{"formula": "As₂STe₂", "sg": "R3m", "xc": "PBE+D3(BJ)", "calculated density [g/cc]": 6.036, "mean nearest-neighbor separation [Å]": 2.730, "a [Å]": 3.920, "length of lattice vector c [Å]": 27.11, "d_avg (As site to first-shell neighbours) [Å]": 2.810}